Q: What does DD-PBE0 on HSE06 geometries give for Co on La's site in hexagonal La2O3 in P-3m1 (charge -2, spin 1, about C1 symmetry, nucleus: La with 7 O at 2.37 to 2.71 Å and 1 Co at 3.10 Å, 3.1 Å from the atom with the most spin) (remark: hardly checked against measurements for such a metal; the isotropic part lacks core polarization)?
A: The ¹³⁹La isotropic hyperfine coupling constant is -3.52 MHz and the anisotropic ¹³⁹La hyperfine coupling constant b (A∥ = a + 2b) is -0.52 MHz.